Computed values

With transition-state theory on optB88-vdW//r2SCAN+rVV10 (no better than guessing on published processes), we obtain for the initial uptake of HfCl4 with no inhibitor on bare NiAl(110) versus amorphous SiO2 with 4.1 OH per nm² (precursor at 10 Pa) (remark: r2SCAN+rVV10 missed its lab check on sticking probabilities; first steps on ideal surfaces, not a film's selectivity; one patch of a glass that a learned potential made; the limits are for a further step that takes 1 s or no time; the slab has a lower form; this approach missed its lab check on selectivity; uptake on NiAl(110) may be too high) a lower bound on log₁₀(r_NiAl(110)/r_SiO₂) at 150 °C of -5.5, a lower bound on log₁₀(r_NiAl(110)/r_SiO₂) at 250 °C of -7.6, a lower bound on log₁₀(r_NiAl(110)/r_SiO₂) at 350 °C of -8.9, a log10(r_NiAl(110)/r_SiO₂) upper bound (150 °C) of 0.0, a log10(r_NiAl(110)/r_SiO₂) upper bound (250 °C) of 0.0 and a log10(r_NiAl(110)/r_SiO₂) upper bound (350 °C) of 0.1.